Computed values

| formula | space group | case | theory | remark | result |
|---|---|---|---|---|---|
| the gas-phase reaction AlH2(NCO) → AlH2 + NCO | - | - | a collision-limit estimate on r2SCAN-D4//PBE0-D3(BJ) | not checked against measurements | log10 of an upper bound on the high-pressure rate constant in s⁻¹ (200 °C) -37.4; log10 of an upper bound on the high-pressure rate constant in s⁻¹ (300 °C) -27.7; log10 of an upper bound on the high-pressure rate constant in s⁻¹ (400 °C) -20.9 |
| am-In2O3 | - | O atom (bonded to 4 In at 2.12 to 2.57 Å), pristine structure from quench run 4 | HSE06 on r2SCAN geometries | such values missed their lab check; a learned potential made the glass | quadrupole coupling C_Q of ¹⁷O 2.33 MHz |
| a-SiO2 slab with 4.1 surface OH per nm² | - | reaction O-H* + HfCp2Me2 → O-Hf(C5H5)2Me* + CH4 (HfCp2Me2 = bis(cyclopentadienyl)dimethylhafnium) at a full inhibitor layer of trimethoxy(propyl)silane (bound by Si(nPr)(OMe)3 + H* → SiC5H13O2* + CH4O; 2.8 per nm²), less one molecule per cell,, 1.45 nm² periodic slab, gas held at 10 Pa | transition-state theory on optB88-vdW//r2SCAN+rVV10 | not checked against measurements; one patch of a glass that a learned potential made; the slab has a lower form; with estimated vibrations | log10 of the net rate per site in s⁻¹, ignoring competing reactions (150 °C) -1.8; log10 of the net rate per site in s⁻¹, ignoring competing reactions (250 °C) -2.0; log10 of the net rate per site in s⁻¹, ignoring competing reactions (350 °C) -2.2 |
| adsorbate-free Ir (111) facet | - | Cl atom (bonded to 3 Ir of the surface) of reacted GeCl4 (split into Cl3Ge (on Ir) and Cl (on Ir)), 0.98 nm⁻² coverage | RPBE ΔSCF on r2SCAN+rVV10 geometries | its lab check passed, but had no case like this; other products may be lower | core-level Cl 2p3/2 binding energy (from the Fermi level, calibrated to one measured line) 198.84 eV |
| wurtzite AlN with Gd on 33.3% of the cation sites | - | (0001) film at -3% biaxial strain, one quasi-random Al32Gd16N48 cell, uniform polarization reversal through the layered hexagonal structure | DFT (LDA) | - | spontaneous polarization (half the charge switched along c) 125.7 μC/cm² |
| TiO2 in its rutile form | - | (110) film clamped to the lattice of MoO2, space group Imma | r2SCAN+rVV10 | not checked against measurements | share of O in the valence band edge 0.93; share of Ti in the valence band edge 0.07; share of Ti in the conduction band edge 0.93; share of O in the conduction band edge 0.07 |
| wurtzite GaN alloyed with Ca and Zr at 8.33% and 8.33% of the cation sites, respectively | - | fully relaxed, single Ga40Ca4Zr4N48 SQS | DFT (LDA) | not checked against measurements | static permittivity perpendicular to c (at fixed strain) 10.84; static permittivity along c (at fixed strain) 12.94 |
| Cl on N's site in free-standing monolayer ZrNCl (β) | - | - | r2SCAN+rVV10 + SOC | depends on the cell's size; a carrier spreads over the cell; the same atoms are lower as another defect; such values missed their lab check | transition level above valence band (+1/0) 1.75 eV; transition level below conduction band (+1/0) 0.44 eV; transition level relative to the vacuum level (+1/0) -5.19 eV |
| reaction Rh(C2H4)(acac)* → Rh(acac)* + C2H4* on Rh(211) | - | acac: acetylacetonate | rev-vdW-DF2 | this method missed its lab check | activation barrier from the adsorbed reactant 0.36 eV |
| Ca2 Cd1 Pt2 | Immm, #71 | relaxed using the r2SCAN functional, a the shortest axis and c the longest | DFT-HSE06 | - | ballistic conductance per area (across the (111) plane) 0.553 ×10¹⁵ S/m² |
| Ir3 Li1 | Imm2, #44 | relaxed using the r2SCAN functional, a the shortest axis and b the longest | LAK | - | ballistic conductance per area (across the (001) plane) 0.819 ×10¹⁵ S/m²; ballistic conductance per area (across the (100) plane) 1.15 ×10¹⁵ S/m²; ballistic conductance per area (across the (010) plane) 0.696 ×10¹⁵ S/m²; ballistic conductance per area (across the (110) plane) 1.14 ×10¹⁵ S/m²; ballistic conductance per area (across the (101) plane) 1.08 ×10¹⁵ S/m²; ballistic conductance per area (across the (011) plane) 0.825 ×10¹⁵ S/m² |
| removal of NH2 from gaseous Ge(NH2)2 to leave Ge(NH2) | - | - | r2SCAN-D4//ωB97X-D3(BJ) | not checked against measurements | bond dissociation energy at 0 K 3.44 eV |
| amorphous Si3N4 with 4.3 NH2 and 4.3 NH per nm² | - | reaction N-H* + Ru(PhEt)(Et-chd) → N-Ru(Et-chd)(PhEt·H)* (Ru(PhEt)(Et-chd) = (1-ethyl-1,4-cyclohexadiene)(ethylbenzene)ruthenium) at a full inhibitor layer of acetic acid (bound by AcOH + NH2* → C2H3O2* + NH3; 4.3 per nm²), 1.16 nm² cell, gas at 10 Pa | transition-state theory on rev-vdW-DF2//r2SCAN+rVV10 | not checked against measurements; crowded by its periodic images; its edge-sharing tetrahedra may be unusually reactive; one patch of a glass that a learned potential made; the slab has a lower form; with estimated vibrations | log10 of the rate constant of the reaction from the adsorbed state in s⁻¹ (250 °C) -18.7 |
| Si substituting for Ga in free-standing monolayer GaSe | - | - | rev-vdW-DF2 | - | most stable charge with Fermi level in mid gap 1 e |
| [In(C8H5O4)(OH)(H2O)4]⁺ cation in water | - | octahedral, singlet, ligand bound by 1 carboxyl O, protonated at carboxyl O; ligand, in any protonation state: phthalate | ωB97M-V/SMD//B3LYP-D4 with 12 explicit outer waters | - | total intrinsic atomic orbital charge on the outer waters 0.41 e |
| thermal ALD of RhSi on Si-terminated MnP-type RhSi(011) (axes b < a < c) from RhCp(CO)2, then SiH4, then H2 | - | doses: 10 Pa for 2 s then 100 Pa for 10 s then 100 Pa for 10 s, with 5 s purges | a mean-field microkinetic model on optB88-vdW//rev-vdW-DF2 (worse than guessing on published processes) | this model missed its lab check; the model has no sink for the precursor's carbon, so any that stays limits growth; no growth of RhSi, with solid SiC favoured; that may be false, as this functional puts deposition too far uphill; not yet steady | net Rh growth per cycle (100 °C) 0.00 atoms/nm²; net Si growth per cycle (100 °C) 0.0054 atoms/nm² |
| one Co interstitial in organosilicate glass (SiCOH) with one CH3 per Si | - | in charge state 0, mean value across supercells | DFT-r2SCAN | the glass is a bond-switching model; charge or spin leaves the guest in some cells; an electronic state is unsure; a saddle is unconfirmed | Bader charge of Co (at the transition state of migration) 0.55 e; net spin moment (at the transition state of migration) 1.7 μB; distance from Co to its nearest atom (at the transition state of migration) 1.51 Å; strain energy of the glass (at the transition state of migration) 4.94 eV |
| interstitially dissolved O in the subsurface region of NiAl(110) terminated by Al and Ni | - | energetically most favourable site up to 2.15 Å into the slab, at 1.4 O atoms per square nanometre | rev-vdW-DF2 | - | largest displacement of a host atom 0.32 Å; strain energy of the host lattice 1.00 eV |
| removal of PF3 from gaseous Rh(PF3)2 to leave Rh(PF3) | - | - | B2GP-PLYP-D3(BJ)//ωB97X-D3(BJ) | not checked against measurements | bond dissociation energy at 0 K 1.61 eV |
| adsorbate-free Si(001)-(2×1) strained biaxially by −1.5% in the surface plane | - | reaction Ga (second layer) + Si (top layer) → Ga (top layer) + Si (second layer) (direct exchange between the top two layers; the two bonded atoms swap places directly, with no adatom or vacancy to help), 2.29 nm² supercell | rev-vdW-DF2//r2SCAN+rVV10 | not checked against measurements; its electronic state is in doubt | activation barrier (from an intermediate) 0.88 eV; reverse barrier 1.36 eV |
| a-InGaZnO (In:Ga:Zn = 1:1:2) | - | O atom (neighbours Ga at 1.92 Å (which has 4 O), Zn at 1.97 Å (4 O), Zn at 1.99 Å (4 O), Zn at 2.05 Å (4 O); 2.48 Å from the defect) at an O vacancy (charge +2; the missing O was bonded to 1 In and 3 Zn; nearest metals Zn at 2.0 Å, Zn at 2.0 Å, Zn at 2.3 Å, In at 2.4 Å and In at 3.3 Å) | DFT-r2SCAN | not checked against measurements; a learned potential made the glass; includes a lasting rearrangement of the glass; without the cell's charged background, about 0.2 eV higher per unit of positive charge; with the core hole its sign may differ | initial-state O 1s binding-energy shift (relative to its element's mean in the defect-free film) 0.80 eV; initial-state O 1s binding-energy shift (relative to the same atom without the defect) 0.89 eV |
| the aqueous oxidation of the Ge-Si bond of GeH2(SiH3)-SiH3 (a cluster model of SiGe) by H2O2 with HCl | - | 3 further explicit waters, etchant at 1 mol/L, its parts already together, one-step oxidation | r2SCAN-D4/SMD//B3LYP-D4 | this method missed its lab check | Gibbs energy of the reactant complex relative to the separated reactants (25 °C) 30.7 kJ/mol; Gibbs energy of the transition state relative to the separated reactants (Ge-O forms, Si-O forms, Ge-Si breaks, O-O breaks and H transfer, 25 °C) 88.6 kJ/mol; Gibbs energy of the product complex relative to the separated reactants (25 °C) -405.2 kJ/mol |
| Si (Fd-3m) with As on 1.56% of the Si sites (7.7×10²⁰ cm⁻³) | - | periodic array of neutral dopants, at the undoped r2SCAN lattice, no spin-orbit coupling | HSE06 on r2SCAN geometries | not checked against measurements | dopant scattering potential for electrons (rms matrix element times cell volume, between states 0.58 Å⁻¹ apart and 0.04 eV from the band edge) 27 eV Å³ |
| Ta | Im-3m | free-standing 1.16 nm thick (100) film, 7 atomic layers, 300 K, current along [001], by projection on atomic spheres | DFT-r2SCAN | - | share of the ballistic conductance (layer 1 from the top) 13.6 %; share of the ballistic conductance (layer 2 from the top) 12.1 %; share of the ballistic conductance (layer 3 from the top) 14.1 %; share of the ballistic conductance (layer 4 from the top) 20.3 % |
| dissociation of adsorbed SiHF2 into adsorbed SiF2 and H on Ni/Si-terminated NiSi(010) (b < a < c setting) | - | - | RPBE//rev-vdW-DF2 | - | activation barrier from the adsorbed reactant 0.30 eV |
| CH3C(CH)CH2 on the (111) surface of copper | - | - | optB88-vdW//rev-vdW-DF2 | the same calculation in rev-vdW-DF2 missed its lab check | formation energy (against CH4(g) and H2(g)) 4.26 eV |
| CH3NCH2* dissociation to CH3NCH* + H* at the (111) surface of molybdenum | - | - | harmonic transition-state theory on rev-vdW-DF2 | this method missed its lab check on barriers | log10 of the forward rate constant in s⁻¹ (200 °C) 9.1; log10 of the forward rate constant in s⁻¹ (300 °C) 9.9; log10 of the forward rate constant in s⁻¹ (400 °C) 10.4; log10 of the backward rate constant in s⁻¹ (300 °C, per site at unit coverages) 6.8; log10 of the reaction probability per collision from the gas (300 °C) 0.0 |
| c-C(CH3)(O)CHCHCHCH/Ru(0001) | - | - | r2SCAN+rVV10//rev-vdW-DF2 | the same calculation in rev-vdW-DF2 missed its lab check | formation energy (against CH4(g), H2O(g) and H2(g)) 5.36 eV |
| Si(110):H (1 H per top Si) | - | etch step F2(g) → F (on a further H) + F (on the site's neighbour Si), with the surface's Si-H parted, which frees HF (the first reaction of F2 near the Si-Si chain bond of (*Si)(*SiH)2SiF), cell area 1.25 nm² | r2SCAN+rVV10 | this method missed its lab check on barriers; another bond may react more easily; no saddle was found | activation barrier (from the start of the path) 0.00 eV |
| FeSi-type ZrSb | - | structure optimized with r2SCAN | LAK + Boltzmann transport with a constant mean free path | the same calculation in r2SCAN missed its lab check; the mean Hall coefficient's sign depends on the scattering that is assumed | ordinary weak-field Hall coefficient at 295 K (negative if electron-like) 0.965 ×10⁻¹⁰ m³/C |
| Cd1 Hf1 | P4/nmm, #129 | - | RPBE + Boltzmann transport with electron-phonon scattering | the same calculation in r2SCAN missed its lab check | phonon-limited resistivity at 295 K (along a) 21.8 μΩ cm; phonon-limited resistivity at 295 K (along c) 30.5 μΩ cm; phonon-limited resistivity at 295 K (from the conductivity's mean over directions) 24.1 μΩ cm; electron mean free path at 295 K, as ρλ over the phonon-limited resistivity 6.39 nm |
| P3 Pd7 | R-3, #148 | structure optimized with r2SCAN | LAK + Boltzmann transport with a constant relaxation time | the same calculation in r2SCAN missed its lab check on Hall coefficients for a constant mean free path; the mean Hall coefficient's sign depends on the scattering that is assumed | ordinary weak-field Hall coefficient at 295 K (negative if electron-like) (field along a) -5.22 ×10⁻¹⁰ m³/C; ordinary weak-field Hall coefficient at 295 K (negative if electron-like) (field along c) -3.33 ×10⁻¹⁰ m³/C; ordinary weak-field Hall coefficient at 295 K (negative if electron-like) (averaged over directions) -4.59 ×10⁻¹⁰ m³/C |